Relaxed structures from a DFT study of these cases:
- the reaction C4H9S* → C4H9* + S* at a full inhibitor layer of butanethiol (bound by BuSH → C4H9S* + ½ H2; 5.3 per nm²) on W(110), with half a layer of O in threefold hollows (2×1)
- the reaction C4H9S* → C4H8 + S* + H* at a full inhibitor layer of butanethiol (bound by BuSH → C4H9S* + ½ H2; 5.3 per nm²) on W(110), with half a layer of O in threefold hollows (2×1)

They can include metastable forms and reference structures, such as a clean host or a free molecule. Learned potentials proposed many of the starting structures, and made any amorphous part.

A slab (C36H81O12S9W96), relaxed in r2SCAN+rVV10 with the first 48 atoms held:
234
Lattice="13.7798 0 0 -3.9889 12.308 0 0 0 30" pbc="T T F"
W 4.714 0.513 6
W 11.604 0.513 6
W 0.363 1.538 6
W 7.253 1.538 6
W 2.901 2.564 6
W 9.791 2.564 6
W 5.439 3.59 6
W 12.329 3.59 6
W 1.088 4.615 6
W 7.978 4.615 6
W 3.626 5.641 6
W 10.516 5.641 6
W -0.725 6.667 6
W 6.165 6.667 6
W 1.813 7.692 6
W 8.703 7.692 6
W -2.538 8.718 6
W 4.351 8.718 6
W 0 9.744 6
W 6.89 9.744 6
W 2.538 10.77 6
W 9.428 10.77 6
W -1.813 11.795 6
W 5.077 11.795 6
W 0 0 8.235
W 6.89 0 8.235
W 2.538 1.026 8.235
W 9.428 1.026 8.235
W 5.077 2.051 8.235
W 11.967 2.051 8.235
W 0.725 3.077 8.235
W 7.615 3.077 8.235
W 3.264 4.103 8.235
W 10.154 4.103 8.235
W -1.088 5.128 8.235
W 5.802 5.128 8.235
W 1.45 6.154 8.235
W 8.34 6.154 8.235
W 3.989 7.18 8.235
W 10.879 7.18 8.235
W -0.363 8.205 8.235
W 6.527 8.205 8.235
W 2.176 9.231 8.235
W 9.066 9.231 8.235
W -2.176 10.257 8.235
W 4.714 10.257 8.235
W 0.363 11.282 8.235
W 7.253 11.282 8.235
W 11.591 0.53 10.446
W 1.075 4.632 10.447
W 4.339 8.735 10.447
W 4.718 0.52 10.478
W 0.342 1.563 10.463
W 7.233 1.551 10.513
W 2.904 2.571 10.454
W 9.794 2.563 10.464
W 5.428 3.597 10.501
W 12.317 3.596 10.474
W 7.982 4.623 10.478
W 3.607 5.666 10.463
W 10.497 5.654 10.512
W -0.723 6.666 10.464
W 6.168 6.674 10.454
W 1.801 7.699 10.473
W 8.692 7.7 10.501
W -2.535 8.726 10.478
W -0.019 9.756 10.512
W 6.87 9.768 10.463
W 2.541 10.769 10.465
W 9.431 10.777 10.454
W -1.825 11.803 10.501
W 5.065 11.802 10.473
W 2.488 0.939 12.635
W 0.732 3.028 12.627
W 5.752 5.041 12.635
W 3.995 7.131 12.627
W 9.015 9.144 12.634
W 7.259 11.233 12.627
W 13.625 0.018 12.694
W 6.841 0.05 12.677
W 11.89 2.062 12.736
W 7.633 3.06 12.717
W 3.108 4.121 12.693
W 10.104 4.152 12.677
W 1.374 6.165 12.735
W 10.897 7.164 12.717
W 6.373 8.223 12.694
W -0.412 8.256 12.676
W 4.637 10.268 12.734
W 0.38 11.267 12.718
W 9.492 1.021 12.755
W -1.024 5.124 12.755
W 2.239 9.227 12.755
W 4.893 2.083 12.854
W 8.157 6.185 12.853
W -2.359 10.289 12.853
O 0.929 1.41 13.833
O 4.192 5.513 13.832
O 7.457 9.616 13.833
O 7.859 1.346 13.874
O -0.802 3.367 13.866
O 6.042 3.445 13.882
O 11.123 5.448 13.873
O 2.462 7.468 13.866
O 9.305 7.548 13.881
O 0.606 9.552 13.873
O 5.725 11.571 13.864
O -1.211 11.65 13.882
S 5.376 0.375 14.549
S -1.875 8.581 14.549
S 8.641 4.478 14.55
S 10.615 1.889 14.827
S 3.361 2.826 14.754
S 0.099 5.993 14.827
S 6.625 6.928 14.754
S 3.363 10.095 14.826
S 9.889 11.029 14.752
H 1.016 3.812 15.393
H 4.277 7.914 15.393
H 7.538 12.013 15.391
H 0.827 0.678 15.937
H 5.359 3.581 15.899
H 4.09 4.785 15.935
H 8.623 7.682 15.899
H 7.354 8.887 15.935
H -1.894 11.78 15.901
C 11.199 0.569 15.966
C 0.684 4.674 15.968
C 3.947 8.777 15.968
H 7.215 0.343 16.08
C 4.294 3.723 16.08
H 10.483 4.449 16.078
C 7.558 7.825 16.08
H -0.035 8.547 16.079
C -2.959 11.924 16.08
C 6.174 0.642 16.191
C 9.442 4.746 16.19
C -1.076 8.845 16.191
H 6.13 1.719 16.366
H -1.245 3.862 16.374
H 9.397 5.823 16.364
H 2.018 7.968 16.376
H -1.121 9.922 16.367
H 5.28 12.07 16.375
H 12.075 0.989 16.469
H 1.558 5.098 16.473
H 4.822 9.2 16.471
C 10.114 0.16 16.948
C -0.402 4.262 16.948
C 2.862 8.367 16.949
H 8.744 2.885 16.972
H -1.776 6.983 16.967
H 1.483 11.089 16.969
C 8.708 3.945 17.245
C -1.812 8.042 17.243
C 1.449 12.148 17.244
H 4.379 0.121 17.256
H 0.529 2.372 17.337
H 7.648 4.223 17.257
H 3.792 6.478 17.339
H 10.909 8.322 17.255
H 7.051 10.576 17.337
C 3.858 3.225 17.445
C 7.122 7.327 17.445
C -3.399 11.423 17.442
H 9.749 1.03 17.508
H 3.854 2.129 17.467
H -0.77 5.131 17.508
H 7.116 6.232 17.467
H 2.495 9.237 17.508
H 10.377 10.327 17.461
H 2.827 3.531 17.638
H 6.091 7.635 17.639
H 9.349 11.728 17.633
C 0.106 3.199 17.919
C 3.37 7.306 17.921
C 6.631 11.405 17.919
H 11.97 2.257 18.319
H 1.455 6.361 18.324
H 4.715 10.463 18.322
H 5.782 3.382 18.381
H 9.047 7.482 18.38
H -1.478 11.58 18.386
H 1.541 0.72 18.531
H 0.934 3.612 18.507
H 4.815 4.833 18.523
H 4.199 7.718 18.508
H 8.082 8.934 18.522
H 7.46 11.815 18.506
C 6.055 0.045 18.623
C 4.762 3.739 18.561
H 10.388 3.903 18.573
C 9.324 4.153 18.624
C 8.027 7.84 18.56
H -0.131 7.995 18.57
C -1.194 8.246 18.622
C -2.499 11.934 18.564
H 3.128 12.099 18.572
H 6.01 1.107 18.888
C 12.819 2.674 18.868
H 9.275 5.214 18.889
C 2.304 6.781 18.871
H -1.242 9.307 18.889
C 5.564 10.882 18.869
H 8.681 2.252 19.448
H -1.841 6.345 19.443
H 1.415 10.455 19.446
H -0.563 1.889 19.515
H 12.437 3.471 19.511
H 2.703 5.998 19.521
H 1.921 7.579 19.513
H 5.961 10.098 19.518
H 5.182 11.68 19.511
C 8.648 3.316 19.701
C -1.872 7.408 19.698
C 1.386 11.518 19.7
H 7.596 3.592 19.812
H 10.857 7.687 19.811
H 0.336 11.799 19.811
C 4.289 3.287 19.936
C 7.554 7.389 19.936
C -2.977 11.475 19.935
H 4.242 2.196 19.995
H 7.505 6.298 19.994
H -3.024 10.383 19.987
H 3.286 3.667 20.148
H 6.552 7.771 20.149
H 9.8 11.854 20.146
H 9.131 3.444 20.672
H 4.953 3.636 20.73
H -1.388 7.534 20.669
H 8.22 7.737 20.729
H 1.87 11.645 20.67
H -2.315 11.819 20.732

A slab (C32H73O12S9W96), relaxed in r2SCAN+rVV10 with the first 48 atoms held:
222
Lattice="13.7798 0 0 -3.9889 12.308 0 0 0 30" pbc="T T F"
W 4.714 0.513 6
W 11.604 0.513 6
W 0.363 1.538 6
W 7.253 1.538 6
W 2.901 2.564 6
W 9.791 2.564 6
W 5.439 3.59 6
W 12.329 3.59 6
W 1.088 4.615 6
W 7.978 4.615 6
W 3.626 5.641 6
W 10.516 5.641 6
W -0.725 6.667 6
W 6.165 6.667 6
W 1.813 7.692 6
W 8.703 7.692 6
W -2.538 8.718 6
W 4.351 8.718 6
W 0 9.744 6
W 6.89 9.744 6
W 2.538 10.77 6
W 9.428 10.77 6
W -1.813 11.795 6
W 5.077 11.795 6
W 0 0 8.235
W 6.89 0 8.235
W 2.538 1.026 8.235
W 9.428 1.026 8.235
W 5.077 2.051 8.235
W 11.967 2.051 8.235
W 0.725 3.077 8.235
W 7.615 3.077 8.235
W 3.264 4.103 8.235
W 10.154 4.103 8.235
W -1.088 5.128 8.235
W 5.802 5.128 8.235
W 1.45 6.154 8.235
W 8.34 6.154 8.235
W 3.989 7.18 8.235
W 10.879 7.18 8.235
W -0.363 8.205 8.235
W 6.527 8.205 8.235
W 2.176 9.231 8.235
W 9.066 9.231 8.235
W -2.176 10.257 8.235
W 4.714 10.257 8.235
W 0.363 11.282 8.235
W 7.253 11.282 8.235
W 1.076 4.623 10.435
W 3.621 5.662 10.447
W 4.338 8.735 10.442
W 4.713 0.523 10.476
W 11.589 0.535 10.45
W 7.231 1.549 10.516
W 0.339 1.569 10.466
W 2.903 2.57 10.45
W 9.79 2.566 10.465
W 5.428 3.595 10.503
W 12.314 3.597 10.47
W 7.98 4.624 10.478
W 10.495 5.66 10.504
W -0.72 6.679 10.469
W 6.173 6.675 10.454
W 1.788 7.705 10.484
W 8.688 7.704 10.501
W -2.529 8.732 10.491
W -0.025 9.758 10.532
W 6.867 9.773 10.462
W 2.535 10.767 10.468
W 9.429 10.782 10.457
W -1.826 11.804 10.501
W 5.06 11.805 10.479
W 2.478 0.933 12.632
W 0.745 3.029 12.626
W 5.753 5.034 12.637
W 1.432 6.148 12.649
W 4.015 7.138 12.616
W 9.011 9.147 12.635
W 7.253 11.234 12.631
W 13.61 0.035 12.687
W 6.812 0.053 12.69
W 11.85 2.063 12.732
W 7.624 3.058 12.718
W 3.107 4.122 12.696
W 10.107 4.158 12.675
W -1.065 5.154 12.711
W 10.839 7.147 12.685
W 6.376 8.228 12.697
W 4.62 10.262 12.732
W 0.362 11.253 12.709
W 9.492 1.021 12.76
W -0.481 8.19 12.814
W 2.217 9.219 12.754
W 4.886 2.067 12.856
W 8.139 6.171 12.863
W -2.366 10.287 12.872
O 0.927 1.424 13.83
O 4.2 5.514 13.826
O 2.49 7.46 13.835
O 7.447 9.619 13.837
O 7.86 1.342 13.871
O 6.03 3.436 13.887
O 11.122 5.469 13.873
O 9.297 7.552 13.882
O 0.591 9.575 13.881
O 5.709 11.564 13.86
O -1.22 11.657 13.89
O -0.75 3.421 14.003
S 0.031 6.355 14.517
S 5.363 0.389 14.586
S 8.652 4.463 14.562
S -1.949 8.677 14.664
S 3.304 2.856 14.769
S 6.62 6.924 14.758
S 3.343 10.103 14.817
S 9.841 11.081 14.751
S 10.637 1.853 14.868
H -0.703 3.431 14.967
H 4.269 7.928 15.382
H 7.505 11.948 15.438
H 5.28 3.625 15.942
H 4.006 4.826 15.933
H 8.632 7.632 15.903
H 7.395 8.867 15.936
H -2.023 12.082 15.87
C 11.137 0.494 16.009
H 0.533 0.775 15.972
C 3.92 8.782 15.958
H 0.06 9 15.959
H 7.256 0.495 16.059
C 4.211 3.768 16.096
H 10.516 4.397 16.069
C 7.571 7.801 16.083
C -3.094 12.059 16.076
C 6.206 0.747 16.189
C 9.479 4.703 16.2
C -0.995 9.151 16.176
H 6.12 1.826 16.333
H 1.968 7.997 16.284
H -1.162 10.222 16.305
H 5.181 12.028 16.305
H 9.448 5.778 16.392
H 4.777 9.204 16.489
H 11.98 0.893 16.583
C 9.999 0.076 16.925
H 8.712 2.845 16.925
C 2.803 8.359 16.894
H 1.687 11.192 17.088
H 3.711 6.456 17.234
H -1.201 7.289 17.218
H 4.458 0.127 17.286
C 8.755 3.89 17.252
H 7.716 4.229 17.335
H 6.804 10.426 17.268
C 1.551 12.259 17.293
C -1.475 8.34 17.363
H -2.57 8.367 17.425
C -3.43 11.486 17.439
H 9.635 0.933 17.503
H 3.756 2.189 17.493
C 3.739 3.285 17.456
H 7.105 6.219 17.473
C 7.13 7.315 17.451
H 2.436 9.216 17.472
H -3.11 10.442 17.507
H 2.694 3.578 17.613
H 9.265 11.474 17.576
H 6.105 7.641 17.655
C 3.251 7.247 17.836
C 6.45 11.269 17.871
H 1.301 6.324 18.01
H 9.078 7.473 18.348
H 4.452 10.513 18.28
H 5.642 3.517 18.42
H -1.693 12.265 18.444
H 0.926 1.043 18.453
H 10.461 3.582 18.52
H 4.038 7.621 18.503
H 8.095 8.908 18.545
H 7.313 11.605 18.457
H 7.208 0.214 18.614
C 4.605 3.83 18.589
C 9.444 3.981 18.61
H 4.615 4.924 18.557
C 8.057 7.812 18.558
H 0.217 8.867 18.573
C -2.783 12.296 18.56
C 6.119 0.304 18.658
C 2.11 6.67 18.66
C -0.873 8.866 18.661
H -1.164 9.914 18.791
C 5.357 10.802 18.823
H 5.912 1.356 18.877
H 9.553 5.034 18.895
H 2.442 5.824 19.266
H 1.694 7.417 19.34
H 8.58 2.17 19.434
H 5.685 9.941 19.409
H 5.08 11.593 19.525
H 1.833 10.679 19.593
C 8.683 3.227 19.693
H 7.675 3.631 19.816
H -0.984 7.01 19.774
C 1.583 11.729 19.77
H 0.493 11.799 19.828
C 7.621 7.32 19.932
C -1.301 8.052 19.872
C -3.176 11.793 19.943
H 4.13 2.26 20.01
C 4.135 3.352 19.956
H 7.602 6.227 19.965
H -2.39 8.056 19.979
H -2.903 10.743 20.072
H 9.524 11.871 20.091
H 3.116 3.691 20.16
H 6.613 7.67 20.172
H 1.301 0.057 20.734
H 9.188 3.289 20.658
H 8.292 7.667 20.72
H 1.989 12.01 20.744
H 4.777 3.724 20.758
H -0.874 8.446 20.796
